First-principles data

ZrS2 [R-3m] by r2SCAN+rVV10 => mean onsite force constant of the zirconium atoms 173 N/m, mean onsite force constant of the sulfur atoms 127 N/m
magnesium zirconium nitride MgZrN2 [#62] by r2SCAN => mean onsite force constant of the magnesium atoms 147 N/m, mean onsite force constant of the zirconium atoms 369 N/m, mean onsite force constant of the nitrogen atoms 223 N/m
intermetallic Tm4RhIn [#216] by r2SCAN => mean onsite force constant of the thulium atoms 90 N/m, mean onsite force constant of the rhodium atoms 84 N/m, mean onsite force constant of the indium atoms 78 N/m
gadolinium zirconium oxide Gd4Zr3O12 [#2] by r2SCAN => mean onsite force constant of the gadolinium atoms 234 N/m, mean onsite force constant of the zirconium atoms 337 N/m, mean onsite force constant of the oxygen atoms 179 N/m